compound	case	method	remark	result
amorphous indium gallium zinc oxide with an atomic ratio of In:Ga:Zn = 1:3:2	Ga atom (bonded to 4 O; 3.34 Å from the defect) at interstitial H (charge +1; as a hydroxyl; nearest metals Zn at 2.4 Å, Ga at 2.4 Å, In at 2.7 Å, Zn at 3.1 Å and In at 3.1 Å)	LAK on r2SCAN geometries	such values missed their lab check; a learned potential made the glass	quadrupole interaction constant C_Q of the ⁷¹Ga nucleus -20.7 MHz
β-Si3N4(0001) with 6.0 NH2 and 6.0 NH per nm²	etch step (*N)2SiF2 + NH3(g) → (*N)SiF2(NH2) + *NH (NH3 breaking the Si-N back bond; once the site has reacted with 1 HF; the site also has a dative bond to *NH2), 1.50 nm² cell	r2SCAN+rVV10	not checked against measurements	adsorption energy of the reactant in the initial state, negative when bound -0.44 eV
aqueous cleavage of the Si-O bond of Si(OSiH3)2(SiH3)-OSiH3 (a cluster model of silicon's native oxide) by acid hydrolysis with H3O⁺	3 additional explicit H₂O, etchant at 1 mol L⁻¹, associative reaction path	LC-ωPBE-D3(BJ)/SMD//B3LYP-D4	this method missed its lab check; probably too high, as the hydronium must stay beside the bond	reactant-complex free energy at 25 °C, referenced to the free reactants 46.8 kJ/mol; ΔG(INT) vs. separated reactants (adduct, 25 °C) 92.7 kJ/mol; ΔG(separated reactants → TS2) for Si–O bond cleavage with transfer of hydrogen at 25 °C 96.0 kJ/mol; ΔG$_{PC}$ relative to isolated reactants (T = 25 °C) 55.8 kJ/mol
the second transition state in the aqueous cleavage of the Si-C bond of Si(OH)3-CH2SiH3 (a cluster model of SiC or SiCO) by HF2⁻	3 further explicit waters, etchant at 1 mol/L, associative path; at this point: Si-C breaks and 3 H transfers	ωB97M-V/SMD//B3LYP-D4	-	Wiberg bond index (WBI) for the Si-C bond to the departing group 0.14; charge of the central Si in Knizia's intrinsic atomic orbital scheme 1.96 e; leaving C atom charge (IAO) -1.23 e
amorphous SiO$_2$ with 4.1 OH/nm²	band of the bend of OH bonded to Si (the 4th highest in wavenumber of 4 such; 4 modes per cell) at the reacting site before the step O-H* + HfCl4 → O-HfCl3* + HCl, in-plane cell area of 1.5 nm²	r2SCAN+rVV10	such values missed their lab check in r2SCAN+rVV10; one small patch, and a learned potential made the glass	intensity-weighted mean harmonic frequency 875 1/cm; harmonic frequency ω of the deuterated analog (D for H) 701 1/cm
free-standing (101) slab of polar orthorhombic (Pca21) HfO$_2$ with 12 cation layers	c-axis polarization, 36 Å² cell, 3 H$_2$O added to each surface, 1 H⁺ relocated from the positively poled to the negatively poled surface	r2SCAN+rVV10	the same calculation in HSE06 missed its lab check; some molecules are loosely bound and turn easily; sensitive to the arrangement of H; the k-mesh can miss a band edge	depth of the bulk valence band maximum below the vacuum level of the positive polar face 6.97 eV; depth of the bulk valence band maximum below the vacuum level of the negative polar face 5.78 eV
amorphous Ta$_2$O$_5$ with 4.7 OH/nm²	reaction O-H* + Hf(NMe2)4 → O-Hf(NMe2)3* + HNMe2 (Hf(NMe2)4 = tetrakis(dimethylamido)hafnium) at a full inhibitor layer of trimethoxy(propyl)silane (bound by Si(nPr)(OMe)3 + H* → SiC5H13O2* + CH4O; 1.6 per nm²), less one molecule per cell,, A = 1.27 nm² per cell	r2SCAN+rVV10	an unconfirmed saddle; one patch of a glass that a learned potential made; the slab has a lower form	Bader atomic charge of the O atom taking part in the reaction, at the transition state -1.29 e; Bader atomic charge of the H atom taking part in the reaction, at the transition state 0.60 e; Bader atomic charge of the Hf atom taking part in the reaction, at the transition state 2.47 e; Bader atomic charge of the N atom taking part in the reaction, at the transition state -1.26 e
SiHBr3 adsorbed on Si/Ti-terminated C54-TiSi2(131) (axes a < b < c)	-	r2SCAN+rVV10//rev-vdW-DF2	the same calculation in rev-vdW-DF2 missed its lab check on binding energies; some starts fell apart, so it may be short-lived	harmonic ΔG$_{ads}$ at 200 °C, 10 Pa 0.04 eV; harmonic ΔG$_{ads}$ at 300 °C, 10 Pa 0.29 eV; harmonic ΔG$_{ads}$ at 400 °C, 10 Pa 0.54 eV
Zr(NMe2)4 adsorbed on bare Ir(111)	associative (non-dissociative) adsorption at 0.98 nm⁻²	rev-vdW-DF2	the same calculation in r2SCAN+rVV10 missed its lab check	ΔE$_{ads}$ (negative means binding) -3.51 eV
amorphous InGaZnO$_4$ with 6.9 OH/nm²	band of the O-H stretch of weakly hydrogen-bonded OH bonded to Ga (one mode per cell), in-plane cell area of 1.2 nm²	rev-vdW-DF2	one small patch, and a learned potential made the glass	mean length of the bonds involved in the stretch 0.973 Å
clean ruthenium (0001) surface	reaction HfCp2Cl2 → Hf(C5H5)2Cl* + Cl* (HfCp2Cl2 = dichlorobis(cyclopentadienyl)hafnium) at a full inhibitor layer of butanethiol (bound by BuSH → C4H9S* + ½ H2; 5.7 per nm²), 1.57 nm² supercell, gas pressure 10 Pa	transition-state theory on optB88-vdW//r2SCAN+rVV10	not checked against measurements; a surface atom is drawn up, over an unknown barrier; from a constrained structure, not a true saddle; the inhibitors move aside, over an unknown barrier; with estimated vibrations	Arrhenius parameter E$_a$ for the rate constant from the adsorbed state at 250 °C 5.43 eV; log10 of the rate constant from the adsorbed state in s⁻¹ at 250 °C -40.7; log10 of the fraction of impinging molecules that react at 250 °C -52.5
Ru-for-W substitution in amorphous W$_4$N	averaged over sites	PBEsol on r2SCAN geometries	not checked against measurements; a learned potential made the glass	substitution energy relative to bulk Ru and bulk W -0.14 eV
an O vacancy with added H near the interface of amorphous HfO2 on amorphous InGa3Zn2O8	1.4 Å into the amorphous InGa3Zn2O8 from interface 1	r2SCAN	one site in one model; shallow levels aren't counted; the passivant doesn't stay bonded at the defect; includes a wider rearrangement of the stack; its depth differs with its charge	Fermi-level-independent charge state in the band gap of amorphous InGa$_3$Zn$_2$O$_8$ 3 e
gas-phase reaction AlI → Al + I	-	ωB97M-V//PBE0-D3(BJ)	not checked against measurements	molar reaction enthalpy at 298 K 355.4 kJ/mol
clean tungsten (110) surface	bis(tert-butylimido)bis(dimethylamido)molybdenum adsorbed on a full inhibitor layer of acetic acid (bound by AcOH → C2H3O2* + ½ H2; 7.4 per nm²), less one molecule per cell,, A = 1.48 nm² per cell	r2SCAN+rVV10	not checked against measurements	molecular ΔE$_{ads}$ (negative for binding) -0.61 eV
an isolated pair of neutral Be and Rb atoms	lowest electronic state found, head-on collision, by centre-of-mass energy	scalar-relativistic r2SCAN	not checked against measurements	distance of closest approach r$_0$ at E = 1000 eV 0.3394 Å; distance of closest approach r$_0$ at E = 3000 eV 0.1983 Å